{"compound": "amorphous oxide of Ga and Zn in the atomic ratio 1:5", "system": "Zn atom (bonded to 4 O; 2.45 Å from the defect) at interstitial H (charge +1; as a hydroxyl; nearest metals Zn at 2.4 Å, Zn at 2.4 Å, Zn at 2.6 Å, Zn at 2.8 Å and Zn at 2.8 Å)", "method": "HSE06 on r2SCAN geometries", "remark": "such values missed their lab check; a learned potential made the glass; includes a lasting rearrangement of the glass", "⁶⁷Zn NQCC (C_Q) [MHz]": -19.2}
{"compound": "zinc-blende SiGe", "space_group": "F-43m", "system": "Ta on Si's site, an ordered alloy, net spin 1 μB at charge 0 and 2 μB at charge -1", "method": "HSE06", "remark": "such energies were too low in their lab check", "vertical luminescence energy for conduction-band electron capture, initial defect charge 0 [eV]": 0.42, "vertical optical transition energy for electron ionization at q = -1 [eV]": 0.49, "vertical emission energy for radiative hole capture at charge state -1 [eV]": 0.61, "vertical photoionisation energy for hole release from charge state 0 [eV]": 0.67}
{"compound": "hydroxylated (1̄11) face of monoclinic-phase HfO₂ bearing 2.3 terminal and 2.3 bridging OH groups per square nanometer", "system": "surface O atom (bonded to Hf, and to Hf of the adsorbate; accepting an H bond from O; level with the adsorbate-free surface's top heavy atom) beside the adsorbed product of the step O-H* + HfCp(NMe2)3 → O-Hf(NMe2)3* + CpH, adsorbed at an areal density of 0.76/nm²", "method": "r2SCAN+rVV10", "remark": "the product may have lower forms", "O–Hf bond length [Å]": 2.06, "O–Hf bond length to the adsorbate [Å]": 1.92, "hydrogen-bond distance to the H of the donor O–H group [Å]": 1.88}
{"compound": "the gas-phase dissociative electron attachment e⁻ + aniline → Ph + NH2⁻", "method": "B2GP-PLYP-D3(BJ)//ωB97X-D3(BJ)", "remark": "not checked against measurements", "thermodynamic threshold energy at 0 K [eV]": 3.76}
{"compound": "gaseous Ge(SiH3)⁻", "system": "triplet, anion of: (silyl)germanium", "method": "ωB97X-D3(BJ)", "charge on the Ge atom from Hirshfeld population analysis (HPA) [e]": -0.58, "net Hirshfeld charge of the SiH3 fragment [e]": -0.42, "Hirshfeld spin on Ge": 1.69, "Hirshfeld spin on the silyl ligand": 0.31}
{"compound": "molybdenum (Mo)", "space_group": "#229", "system": "self-supporting film (orientation (110), thickness 2.9 nm), thickness: 13 atomic layers, top-side adsorbate: ordered N at 7.1 atoms/nm², temperature: 300 K, transport direction: [11̄1̄]", "method": "r²SCAN", "remark": "not checked against measurements", "ballistic-limit G/W [G₀/nm]": 36.2, "G_ballistic/A [×10¹⁵ S/m²]": 0.968, "bulk-normalized ballistic conductance per area": 0.804, "σ/σ_bulk in the constant relaxation time approximation with τ = τ_bulk": 0.647, "G_bal/G_bal,clean along the same crystal direction": 0.781}
{"compound": "Ru(0001) (clean surface)", "system": "reaction SiMe3(NHSiMe3) → SiMe3* + NHSiMe3* (SiMe3(NHSiMe3) = hexamethyldisilazane), A = 1.01 nm² per cell", "method": "optB88-vdW//r2SCAN+rVV10", "remark": "not checked against measurements", "ΔE, separated reactants → adsorbed products [eV]": -1.53}
{"compound": "isolated slab with 8 metal-atom layers built from bulk P42/nmc ZrO₂ in the (100) orientation", "system": "3 O removed from each face of the 37 Å² slab cell with 2 F added for each one, indexed using cell edges of 3.6, 3.6 and 5.2 Å", "method": "r2SCAN+rVV10", "remark": "not checked against measurements; it may have no barrier to the lower form; only metastable", "average net cation charge from Bader analysis in cation layer 1, counted from the termination with the higher vacuum level [e]": 2.76, "average net cation charge from Bader analysis in cation layer 2, counted from the termination with the higher vacuum level [e]": 2.70, "average net cation charge from Bader analysis in cation layer 3, counted from the termination with the higher vacuum level [e]": 2.68, "average net cation charge from Bader analysis in cation layer 4, counted from the termination with the higher vacuum level [e]": 2.69, "average net cation charge from Bader analysis in cation layer 5, counted from the termination with the higher vacuum level [e]": 2.69, "average net cation charge from Bader analysis in cation layer 6, counted from the termination with the higher vacuum level [e]": 2.70}
{"compound": "non-crystalline SiOCN with 11 atom % H (represented by Si₄₀O₄₀N₁₈C₁₀H₁₄)", "system": "reaction Si-O + HF → Si-F + H-O of one molecule with one Si-O bond, one bond selected for low ETS, r = 1.63 Å, CN(attacked Si) = 4 O, CN(leaving O) = 2 Si, θ(Si–O–Si) = 144°", "method": "PBE0-D3(BJ) on r2SCAN+rVV10 geometries", "remark": "barely checked against measurements; the glass is a bond-switching model; probably about 0.2 eV too low, to judge by coupled cluster on molecules", "energy of the transition state with respect to the separated reactants (free molecule and glass) [eV]": 0.37, "barrier height from the molecule's lowest-energy configuration adjacent to the bond [eV]": 0.87}
{"compound": "transition state of the gas-phase oxidative addition CoCp(CO) + CH3CH2I → Co(C2H5)CpI(CO)", "system": "singlet pathway", "method": "ωB97X-D3(BJ)", "remark": "spin-contaminated", "length of the breaking C–I bond [Å]": 2.41, "order of the breaking carbon-iodine bond from Mayer analysis": 0.63, "incipient Co–C bond distance [Å]": 2.40, "forming-bond Co-C Mayer BO": 0.35, "incipient Co–I bond distance [Å]": 2.52, "forming-bond Co-I Mayer BO": 0.66}
{"compound": "aqueous-phase complex formation equilibrium [Ce(H₂O)₈]³⁺ + H₃SiO₄⁻ ⇄ [Ce(H₃SiO₄)(H₂O)₇]²⁺ + H₂O", "system": "ligand, in any protonation state: silicate", "method": "LC-ωPBE-D3(BJ)/SMD//B3LYP-D4 with no outer waters", "remark": "the same calculation in ωB97M-V/SMD missed its lab check; the method's mean absolute error on like measurements is 8.8 log units", "log10 of the association constant at 25 °C": 11.7}
{"compound": "Co(CO)₄ on Co/Si-terminated CoSi(100) at an initial Co adatom coverage of 20.5 × 10¹⁴ cm⁻²", "system": "in-plane cell area 1.17 nm²", "method": "optB88-vdW//rev-vdW-DF2", "remark": "the same calculation in rev-vdW-DF2 missed its lab check on clean surfaces; an adsorbed state may be short-lived; it may split as it lands", "binding energy to the surface (negative if bound) [eV]": -4.30}
{"compound": "amorphous oxide with a metal composition of In:Ga:Zn = 4:2:3", "system": "Zn atom (neighbours O at 1.90, 1.90 and 2.07 Å; nearest metal In at 2.89 Å; 2.14 Å from the defect) at an O vacancy (charge +1; the missing O was bonded to 1 In, 1 Ga and 1 Zn; nearest metals In at 1.5 Å, Zn at 2.1 Å, Zn at 2.8 Å, Ga at 3.2 Å and Ga at 3.4 Å)", "method": "LAK on r2SCAN geometries", "remark": "a learned potential made the glass; this form is never the stable one in HSE06", "integrated s spin density within the atom's PAW sphere [electrons]": 0.011, "p spin population ρp inside the atom's PAW sphere [electrons]": 0.020, "l = 2 spin population in the atom's PAW augmentation sphere [electrons]": 0.013}
{"compound": "amorphous InGaZnO4 of low density (5.53 g/cm³)", "system": "Ga atom (neighbours O at 1.84, 1.87 and 1.87 Å; H at 1.56 Å; nearest metal Zn at 3.14 Å; 1.56 Å from the defect) at an O vacancy holding one H (charge -1; as H on metal; the missing O was bonded to 1 In and 2 Ga; nearest metals Ga at 1.6 Å, In at 2.3 Å, Ga at 2.6 Å, Zn at 3.5 Å and Ga at 3.5 Å)", "method": "LAK on r2SCAN geometries", "remark": "such values missed their lab check; a learned potential made the glass; metals trap two of the electrons, and in HSE06 such forms are almost never as stable as charge +1; includes a lasting rearrangement of the glass", "⁷¹Ga NMR quadrupolar coupling parameter C_Q [MHz]": -20.2, "ηQ": 0.65}
{"compound": "amorphous Si3N4 with 4.3 NH2 and 4.3 NH per nm²", "system": "etch step (*N)3SiF + HF(g) + NH3(g) → (*N)2SiF2 + *NH + NH3(g) (HF breaking the Si-N back bond, with NH3 as the proton's relay), at the Si that starts bonded to F at 1.60, N at 1.73, N at 1.76 and N at 1.78 Å, whose 1.73 Å bond breaks, 1.16 nm² cell", "method": "RPBE//r2SCAN+rVV10", "remark": "not checked against measurements; a better way to the gas may need less; its edge-sharing tetrahedra may be unusually reactive; one patch of a glass that a learned potential made; one site of one small amorphous model; other bonds change too; the surface is metastable, as it has a lower form", "energy required to desorb the volatile reaction product [eV]": 0.09}
{"compound": "elementary step CH₃F* + * → CH₃* + F* on θ-CuAl₂(001) with Al termination", "method": "harmonic transition-state theory on r2SCAN+rVV10//rev-vdW-DF2", "remark": "the same calculation in rev-vdW-DF2 missed its lab check on barriers; a structure isn't fully relaxed", "log10 of the forward rate coefficient in s⁻¹ at 200 °C": 9.0, "log10 of the forward rate coefficient in s⁻¹ at 300 °C": 9.7, "log10 of the forward rate coefficient in s⁻¹ at 400 °C": 10.1, "log10(k_rev/s⁻¹) at 300 °C, per site at unit coverages": -12.0, "reactive sticking coefficient at 300 °C (log10)": -2.4}